Compound, Space group, Method, Result
PdEuSi3, I4mm, r2SCAN meta-GGA, occupation n_5d per Eu atom 1.9; occupied Eu 5d band center relative to the Fermi level -3.81 eV; occupation n_4f per Eu atom 6.8; occupied Eu 4f band center relative to the Fermi level -0.44 eV; occupation n_4d per Pd atom 9.2; occupied Pd 4d band center relative to the Fermi level -4.55 eV
Tl4Mg2Na5, P2/m, r2SCAN meta-GGA, principal component of the electric field gradient at the magnesium site 0.55 ×10²¹ V/m²; EFG asymmetry parameter η at the Mg site 0.74; magnitude of C_Q(Mg) 2.63 MHz; highest Mg NQR frequency 0.725 MHz
Ta4Ir5Ga, Pmmm, r2SCAN meta-GGA, principal component of the electric field gradient at the gallium site 5.86 ×10²¹ V/m²; EFG asymmetry parameter η at the Ga site 0.58; magnitude of C_Q(Ga) 24.2 MHz; highest Ga NQR frequency 12.8 MHz
Cd4MgSe5, R3m, r2SCAN+rVV10, occupation n_4d per Cd atom 10; occupied Cd 4d band center relative to the valence band maximum -7.81 eV; occupation n_4p per Se atom 5.2; occupied Se 4p band center relative to the valence band maximum -1.98 eV
Ca3Sr, C2/m, r2SCAN meta-GGA, B_0 16 GPa
IrNi3, Pnma, r2SCAN meta-GGA, E_form 0.00 eV/atom
PtTe2S6, C2/m, r2SCAN+rVV10 shifted to the HSE06 gap, computed energy difference ΔE (absorption onset minus band gap) 0.24 eV; direct-transition absorption onset at α = 10 × 10⁴ cm⁻¹ 2.17 eV; 589 nm absorption coefficient due to k-conserving transitions 9.0 per μm; maximum theoretical PV efficiency for a 0.5-micrometer-thick absorber (direct absorption only) 26.9 %
Pu2NpNa3Se6, C2/m, r2SCAN+rVV10, average Bader charge of Na 0.86 e; average Bader charge of Np 1.79 e; average Bader charge of Pu 1.72 e; average Bader charge of Se -1.30 e